Computed values

compound; symmetry; system; functional; remark; result
monoclinic EuGa(001) surface; C2/m, #12; slab thickness = 10.5 Å; PET-OMat-S (machine-learned potential); -; surface energy γ 0.5 J/m^2
orthorhombic Cu2GeS3; Fdd2, #43; point defect Se_S (site 1 of 3), 1/12 substitution; r2SCAN meta-GGA; -; calculated occupied-unoccupied gap 0.166 eV
rhombohedral Sc4IrCoNi2(11-20) surface; R-3m, #166; slab thickness = 8.9 Å; r2SCAN meta-GGA; -; work function φ 3.8 eV
tetragonal TaPd(100) surface; P4/nmm, #129; slab thickness = 6.6 Å; WC; -; DOS within ~0.2 eV of E_F 1.279 states/eV per atom
tetragonal La2PtN2(110) surface; I4/mmm, #139; slab thickness = 10.5 Å; r2SCAN meta-GGA; -; surface energy γ 0.8 J/m^2
monoclinic Mo2VSe5Te; Cm, #8; ultrathin sheet, 1-layer; HSE06+D3(BJ); doubtful: it includes the strain energy of another functional's geometry; formation energy per atom -0.5 eV per atom
monoclinic InSb3S6; P2_1/m, #11; ultrathin sheet, layer count 2; rVV10; doubtful: the cells may differ in a second way, such as a distortion that only some of them made, so their differences needn't come from the stated change; E_vac − E_CBM 4.7 eV
zincblende MgSe; -; point defect Ni_Mg, 1/27 substitution; DFT (PBEsol); -; "net spin magnetisation per cell 2 μB; highest spin magnetic moment among all atomic sites 1.235 μB"
trigonal KLiPdCl6; P312, #149; neutral point defect Cl_i, calculated in a cell of 27 atoms; r2SCAN meta-GGA; -; "calculated widest DOS gap near the Fermi level E_F 1.125 eV; calculated occupied-unoccupied gap 0.019 eV"
rhombohedral Ag6TeO8; R-3, #148; neutral point defect H_i, calculated in a cell of 30 atoms; SOGGA; -; DOS within ~0.4 eV of E_F 0.348 states/eV per atom
tetragonal Ge3Si2; I4_1/amd, #141; neutral point defect H_i, calculated in a cell of 30 atoms; GFN1-xTB (tight binding); -; calculated occupied-unoccupied gap 0.000 eV
antifluorite K2IrBr6(111) surface; -; slab thickness = 11.7 Å; HSE06 hybrid DFT; doubtful: it includes the strain energy of another functional's geometry; surface energy γ 0.1 J/m^2
NbVCu2Ge4; P4mm; neutral Cu vacancy, 32-atom cell, from the pure elements; DFT (PBEsol); -; E_form 0.7 eV
tetragonal Ga5As4Sb(100) surface; I-4m2, #119; slab thickness = 6.1 Å; HSE06 hybrid DFT; -; calculated min. direct gap 1.022 eV
TiCu5In2; P4/mmm; neutral Cu vacancy (8-fold site), 32-atom cell; r2SCAN meta-GGA; -; DOS within ~0.4 eV of E_F 0.420 states/eV per atom
tetragonal LaPd9In2; P4/mmm, #123; point defect Mg_In, 1/4 substitution; r²SCAN+D3(BJ)+SOC; -; DOS within ~0.4 eV of E_F 0.626 states/eV per atom